Computed values

[G0W0@r2SCAN] Tm(HCO2)3 [R3m, no. 160] (remark: 4f levels left out): quasi-particle gap from single-shot GW = 7.48 eV